Calculated properties

| crystal | symmetry | method | result |
|---|---|---|---|
| hexagonal BiAuSr | P-6m2, #187 | r2SCAN+rVV10 | density of states at the Fermi energy including spin-orbit interaction 0.21 per eV per atom |
| orthorhombic Pt₃Rh₅ | Cmmm, #65 | DFT-r2SCAN | density of states at the Fermi energy including spin-orbit interaction 1.51 per eV per atom; E_coh (SOC) 5.24 eV per atom |